When an O atom (bonded to 1 In, 1 Ga and 1 Zn; 3.31 Å from the defect) at an O vacancy holding one H (charge +1; as H on metal; the missing O was bonded to 1 In, 1 Ga and 1 Zn; nearest metals Zn at 1.8 Å, In at 2.0 Å, Ga at 2.8 Å, Zn at 3.0 Å and Zn at 3.3 Å) in underdense amorphous InGaZnO4 of density 5.24 g/cm³ is calculated with LAK on r²SCAN geometries (remark: such values missed their lab check; a learned potential made the glass; the structure isn't a minimum in HSE06), the quadrupole coupling C_Q of ¹⁷O is -3.63 MHz.